a-In–Ga–Zn–O with cation ratio In:Ga:Zn = 3:1:2, Zn atom (bonded to 4 O and 1 H; to 4 O without the defect; 1.99 Å from the defect) at an O vacancy with one H 2.8 Å away (charge -1; as H on metal; the missing O was bonded to 1 In, 1 Ga and 2 Zn; the metals nearest to the vacant site are Ga at 1.5 Å, In at 1.8 Å, Zn at 2.7 Å, Zn at 2.9 Å and Zn at 3.0 Å) by r²SCAN (remark: such values missed their lab check; a learned potential made the glass; it may ionize in a larger cell; metals trap two of the electrons, and in HSE06 such forms are almost never as stable as charge +1; the sign means little, as η is near 1) -> quadrupole coupling C_Q of ⁶⁷Zn 10.1 MHz, field-gradient asymmetry η 0.95
fragmentation of adsorbed TiF₄ into adsorbed TiF₃ and one fluorine adatom on the Si-terminated (111) face of C54 TiSi₂ precovered with hydrogen at an areal density of 17.6 atoms/nm², lateral cell area: 1.36 nm² by harmonic transition-state theory on RPBE//rev-vdW-DF2 (remark: the layer has a lower arrangement that the search missed; the surface itself rearranges; the layer rearranges into a higher form than its reference, and a lower one may exist; the search may have missed a lower arrangement of the layer; may include a further rebuilding of the surface; may be too fast, as any rise to the separated fragments isn't counted) -> log10 of the reaction probability per collision from the gas (300 °C, if the layer doesn't block it) -16.2
an N dangling bond (backed by two Si) with S in place of the N near the interface of Si3N4 on the polar faces of GaN, 2.5 Å into the amorphous Si3N4 from interface 2, the N face, (000-1), of GaN against Si3N4 by HSE (remark: one site in one model; shallow levels aren't counted) -> stable charge with the Fermi level at the VBM of GaN 2 e, stable charge with the Fermi level at the CBM of GaN 0.00 e
Zn atom inserted into amorphous NbN, initially placed in the largest voids and relaxed, averaged over sites by PBEsol on r²SCAN geometries (remark: the same calculation in r2SCAN missed its lab check; a learned potential made the glass; other atoms move most in some hops; an estimate, as the glass settled further at some sites; single hops understate the barrier to diffusion) -> solution energy at the easiest hop's saddle (against bulk Zn) 2.46 eV
Cl diffusion along the Cu(111)/Si-terminated 3C-SiC(111) coincidence interface, 13:9 lattice match, 13.9° rotation, strains of -1.4% and -1.4% in SiC by r²SCAN (remark: this method missed its lab check; an idealized interface) -> energy of the substitutional Cl above the most stable state of Cl there 0.00 eV, energy of the pair of substitutional Cl and a vacancy on Cu sites above the most stable state of Cl there 0.12 eV, energy of the Cl interstitial or interstitialcy above the most stable state of Cl there 2.14 eV
the aqueous cleavage of the Si-N bond of Si(OSi(OH)3)(OH)2-NHSiH3 (a cluster model of nitride with silica on it) by two HF, 3 further explicit waters, etchant at 1 mol/L, its parts already together, associative path by PBE0-D3(BJ)/SMD//B3LYP-D4 (remark: this method missed its lab check; ωB97M-V's Si-N barriers are far below those from measured etch rates) -> Gibbs energy barrier at 25 °C (largest rise from the reactants or any minimum reached first) 32.7 kJ/mol, log10 of the Eyring rate per bond in s⁻¹ (25 °C, 1 mol/L of preassociated etchant) 7.1
(110) surface of tungsten, initially bare, with 14.2 chlorine atoms added per square nanometer, recoil ejection of Cl from the surface, Cl knocked outward at 0° to the surface normal, no atom higher, 1 Cl-W bond to the substrate, 0.85 nm² supercell at 0 K by PBEsol on r²SCAN geometries (remark: the same calculation in r2SCAN missed its lab check on differences between elements' cohesive energies) -> frozen-atom removal energy (to take neutral Cl far away with every atom frozen) 4.46 eV
cleavage of adsorbed HCOOH to adsorbed HCOO plus adsorbed H on Mo(110) precovered to 1.1 PhMe per nm², lateral cell area: 1.75 nm² by r²SCAN+rVV10//rev-vdW-DF2 (remark: not checked against measurements) -> reaction energy (each species adsorbed separately) -1.31 eV
alpha-Al2O3 (R-3c), N on O's site, net spin 1 μB at charge 0 and 0 μB at charge -1 by HSE (remark: from an extrapolated curve; such barriers missed their lab check, and real ones can be far lower) -> classical capture barrier from the configuration-coordinate curves (hole capture at charge -1) 0.42 eV
Co at the coincidence interface of Rh(111) with Ti(0001), one solute atom per 1.00 nm², matched at 16:13 surface cells, rotated by 13.9°, Ti strained by 1.6% and 1.6% by RPBE (remark: the same calculation in r2SCAN missed its lab check; an idealized interface, with no sites tried inside the Ti; a lower structure may exist; the conductor would break within itself first) -> Rice-Wang change in the work of separation per solute atom (negative if embrittling) (solute on the Ti fracture surface) -0.20 eV
TaH₂(CH₃O)₃ + AlH₃ → TaH₃(CH₃O)₂ + AlH₂(CH₃O) (gas-phase ligand exchange) by transition-state theory with Eckart tunneling on CCSD(T)//ωB97X-D3(BJ) (remark: not checked against measurements; in ωB97M-V at 300 °C it's limited by collisions, so only an upper bound; overstated, as the saddle lies below the reactants; the pair may be trapped as a complex; its basis overbinds saddles with such heavy atoms, so the barrier is probably too low) -> log10 of the rate constant in cm³ molecule⁻¹ s⁻¹ (100 °C, high-pressure limit) -9.5, log10 of the rate constant in cm³ molecule⁻¹ s⁻¹ (200 °C, high-pressure limit) -9.4, log10 of the rate constant in cm³ molecule⁻¹ s⁻¹ (300 °C, high-pressure limit) -9.3, log10 of the rate constant in cm³ molecule⁻¹ s⁻¹ (400 °C, high-pressure limit) -9.3
monoclinic HfO2 (P21/c), N on O's site next to Nb on Hf's site, charge 0, on the O site with 4 Hf at 2.14 to 2.25 Å by r²SCAN -> Bader charge of O (mean over 2 atoms 2.2 Å from the defect's centre, the lower in value of 2 sorts there) -1.33 e, Bader charge of O (one atom 2.2 Å from the defect's centre, the higher in value of 2 sorts there) -1.25 e, Bader charge of O (one atom 2.6 Å from the defect's centre) -1.25 e, Bader charge of Hf (mean over 2 atoms 2.7 Å from the defect's centre) 2.62 e, Bader charge of O (one atom 2.7 Å from the defect's centre) -1.32 e, Bader charge of Hf (one atom 3.0 Å from the defect's centre) 2.63 e
GaN (P6₃mc), interstitial O at the threading edge (a-type) dislocation, Burgers vector 1/3⟨11-20⟩, line along [0001], glide plane (1-100), core structure: 8 ring, one defect per 10.4 Å of line by dielectric-dependent r²SCAN hybrid on r²SCAN geometries (remark: the same calculation in r2SCAN missed its lab check in Si; the clean core has a lower form, which was corrected for; the core shifts or is rebuilt, so it depends on the defects' spacing) -> binding energy to the dislocation (positive if they attract, charge 0) 4.70 eV
Ru (P6₃/mmc), Cu-Cl pair (Cu on Ru's site and Cl off-centre on a vacant Ru site), separated by 2.73 Å, their lattice sites by 2.65 Å, 2 host atoms adjacent to both, 4 Ru around Cl, 96-site supercell by PBEsol on rescaled r²SCAN geometries (remark: the same calculation in r2SCAN missed its lab check on indium's pairs in Cu and Ag; may include binding to the vacancy beside Cl) -> binding energy (positive if they attract) 0.382 eV
hexagonal La₂O₃, O-site vacancy next to a F atom occupying an O lattice site (V_O–F_O), charge -1, spin 1, on the O site with 6 La at a mean 2.73 Å and the O site with 4 La at a mean 2.39 Å, about Cs symmetry, nucleus: La with 7 O at 2.36 to 2.78 Å, 5.37 Å from the atom with the most spin, mean of 2 alike by r²SCAN on HSE06 geometries -> net spin on the atom (in its Voronoi cell) 0.021 electrons
amorphous SiO2 with 4.1 OH per nm², band of the C-H stretch of CH3 bonded to C (one mode per cell) at the reacting site before the step (O)2Hf(NEtMe)2* + H2O → (O)2Hf(NEtMe)(OH)* + HNEtMe (earlier: Hf(NEtMe)4 binds at O-H and loses NEtMe as HNEtMe, then the grafted group loses NEtMe as HNEtMe to another O-H), 1.5 nm² cell by GGA-PBEsol (remark: not checked against measurements; one small patch, and a learned potential made the glass; rough, from few k-points) -> infrared intensity (per cell, summed over both in-plane directions) 4.9 km/mol